DFT results

| compound | symmetry | system | theory | result |
|---|---|---|---|---|
| ZrSSe | - | sheet | DFT (PBE) | mean nearest-neighbour distance 2.616 Å; thickness t measured between outermost atomic centres 3.251 Å; a 3.742 Å; lattice constant b 6.471 Å; average Zr-site bond length (6 nearest neighbors) 2.640 Å |
| cubic LaAlO3 | Pm-3m | +1.5% biaxial strain in the (001) plane | PET-OMAD-S (machine-learned potential) | elastic strain energy 5.511 meV per atom; average in-plane stress (tensile positive) 5.318 GPa |